First-principles data

EAM (force field) run on Cu4NiZr (space group F-43m) finished: cell volume per atom = 12.7 Å³/atom
r²SCAN run on ZrRaO3 (space group Pm-3m) finished: cell volume per atom = 15.3 Å³/atom
GGA-PBEsol run on TiWN2 (space group P-6m2) finished: cell volume per atom = 11.2 Å³/atom
r²SCAN run on CdMg5Te6 (space group P31m) finished: cell volume per atom = 34.0 Å³/atom
r²SCAN run on ReV3Ta2 (space group R-3m) finished: cell volume per atom = 15.2 Å³/atom
MS-PBEl run on AuTa5 (space group Cmmm) finished: cell volume per atom = 17.5 Å³/atom
PET-OMAD-S (machine-learned potential) run on Ga5As2Sb3 (space group R3m) finished: cell volume per atom = 26.2 Å³/atom
SevenNet-0 (machine-learned potential) run on Na2Cs2SeTe (space group P4mm) finished: cell volume per atom = 37.8 Å³/atom
HISS run on Cu8Ru (space group I4/mmm) finished: cell volume per atom = 12.1 Å³/atom
PET-OMAD-S (machine-learned potential) run on NaSr2RbCl6 (space group R3) finished: cell volume per atom = 31.3 Å³/atom
rev-vdW-DF2 run on HfTe2 (space group P63mc), at 6 GPa finished: cell volume per atom = 27.4 Å³/atom
Stillinger-Weber (force field) run on HgCd2S2Te (space group Imm2), (010) in-plane biaxial strain of +3% finished: cell volume per atom = 28.6 Å³/atom